At the PBEsol on HSE06 geometries level, Cl on O's site next to interstitial O in monoclinic ZrO2 (P21/c) (charge -2, spin 1/2, on the O site with 3 Zr at a mean 2.09 Å, about C1 symmetry, nucleus: Zr with 7 O at 2.06 to 2.28 Å, 3.15 Å from the atom with the most spin) (remark: hardly checked against measurements for such a metal; much of the isotropic part may be the PAW potential's error; the isotropic part is numerically unsure by about 3 MHz; the orbital term is left out, and may be large; the isotropic part lacks core polarization) shows an isotropic ⁹¹Zr HFCC of 19.4 MHz. According to r²SCAN, Te_O in monoclinic hafnia (net charge +2, at the O lattice position having 3 Hf atoms 2.04 to 2.14 Å away) (remark: such values missed their lab check) has an O 1s binding energy shift relative to defect-free bulk in the initial-state approximation (single atom 3.1 Å from the defect centre) of 0.33 eV, an O 1s binding energy shift relative to defect-free bulk in the initial-state approximation (single atom 3.3 Å from the defect centre) of 0.18 eV, an initial-state O 1s BE shift vs. pristine bulk (one atom at 3.4 Å from the defect center, lower-valued of 2 distinct environments there) of 0.47 eV, an initial-state chemical shift of the oxygen 1s binding energy, referenced to the perfect lattice, for the atom with the higher value of 2 distinct kinds lying 3.4 Å from the centre of the defect of 0.69 eV, an O 1s binding energy shift relative to defect-free bulk in the initial-state approximation (single atom 3.5 Å from the defect centre) of 0.32 eV and an O 1s binding energy shift relative to defect-free bulk in the initial-state approximation (single atom 3.7 Å from the defect centre) of 0.63 eV.